| Compound | Space group | Method | Bi2Se3–Sb2Se3 mixing energy (R-3m endmembers as reference) [meV per atom] |
|---|---|---|---|
| BiSb5Se9 | Cm | r²SCAN+D3(BJ) | -0.089 |